Computed values

| crystal | measured | method | phonon cut-off frequency ν_max [1/cm] | ⟨ωph⟩ [1/cm] | Debye temperature θD from the average phonon frequency [K] | maximum phonon gap width Δω_max [1/cm] | zero-point energy [meV atom⁻¹] | constant-volume specific heat capacity at 298 K [kJ/(kg K)] |
|---|---|---|---|---|---|---|---|---|
| A15 Nb3Ir | Debye temperature = 377 K (A15) | DFT (r2SCAN) | 309 | 166 | 319 | 0 | 30.9 | 0.200 |